Simulation summary

At the r2SCAN meta-GGA level, M-type lutetium tantalate shows a per cent change in a-axis length for a unit-cell volume change of 1 per cent of 0.27, a percent change in lattice parameter b per 1% change in volume of 0.46 and an axial strain ε_c (%) at a volume strain of 1% of 0.23. According to r²SCAN+U, CuNiF6 in R-3 has a per cent change in a-axis length for a unit-cell volume change of 1 per cent of 0.51 and an axial strain ε_c (%) at a volume strain of 1% of -0.01.